Simulation summary

| Compound | System | Theory | Remark | Result |
|---|---|---|---|---|
| gas-phase dissociative electron attachment e⁻ + ZrCl3(OEt) → ZrCl2(OEt)⁻ + Cl | - | r2SCAN-D4//ωB97X-D3(BJ) | not checked against measurements | thermochemical threshold energy at 0 K 4.30 eV |
| model 2 of the SiO2/Si(001) interface | O atom (bonded to 2 Si at 1.62 to 1.63 Å with an angle of 139°; 3.3 Å from the defect's centre; 1.6 Å into the amorphous SiO2 from the interface) at a Si dangling bond (backed by three Si, a centre of the Pb family) (charge 0; spin moment 1 μB; 1.3 Å into the Si from the interface) in a stack | r2SCAN ΔSCF on HSE06 geometries | atoms' shifts narrowly missed their lab check; one small model of the interface; the mean of any spin-split line | core-level O 1s binding-energy shift (relative to the same atom without the defect) -0.02 eV |